Simulation summary

zirconium mononitride in Fm-3m, [221] tensile deformation with full transverse and shear relaxation | r2SCAN | shortest Zr–N bond length at peak stress among bonds present in the unstrained crystal 2.19 angstrom | longest Zr-N distance at maximum stress among pairs that are neighbours in the undeformed lattice 2.61 angstrom